When RbZnVO4 (P31c) is calculated with G₀W₀@r2SCAN, the least direct gap by G0W0 from r2SCAN is 6.36 eV and the excess of the least direct gap over the band gap by G0W0 from r2SCAN is 0.00 eV.

When Pd2HgPb (Fm-3m) is calculated with r²SCAN, the share of sunlight that a flat surface absorbs is 36 %, the plasmonic quality −ε1/ε2 at 633 nm is 0.48, the reflectance at 633 nm is 63 % and the transmittance of daylight through a film 10 nm thick is 29 %.

When MoInSi2 (P4/mmm) is calculated with r2SCAN+rVV10, the volume is 16.4 Å³/atom.

We ran r²SCAN on VP3 (Pnma) (no spin) and found that its density is 3.84 g/cm³, its cohesive energy is 4.08 eV/atom and its states at Fermi level is 0.578 per eV per atom.